Calculated properties

Ba₂SeH₂ (I4/mmm, No. 139) by TASK => average electron effective mass 0.55 m₀
rubidium sodium tantalum selenide (RbNa₂TaSe₄) (I4̄2m, No. 121) by PBEsol => average electron effective mass 0.96 m₀
NbS₂H (R3m, No. 160) by SOGGA => average electron effective mass 0.69 m₀
magnesium mercury phosphide (Mg₂HgP₂) (P3m1, No. 156) by TASK (remark: doubtful) => average electron effective mass 0.31 m₀
SrAg2SiTe4 (I222) by TASK => average electron effective mass 0.36 m₀
CaTlSeCl (R3m) by AK13 => average electron effective mass 2.02 m₀
Mg₄STe₃ (R3m, No. 160) by LDA => average electron effective mass 0.21 m₀
indium gallium aluminum antimonide (InGaAl₂Sb₄) (P4̄m2, No. 115) by r2SCAN+D4 => average electron effective mass 0.13 m₀
SnGe₂SiO₈ (P2/m, No. 10) by PBEsol => average electron effective mass 0.26 m₀
In₂SeBr₆ (I4/m, No. 87) by LDA => average electron effective mass 0.48 m₀
Bi2TaNbO8 (P2) by AM05 => average electron effective mass 1.44 m₀
NaHBrI (Pm, No. 6) by PBEsol => average electron effective mass 0.31 m₀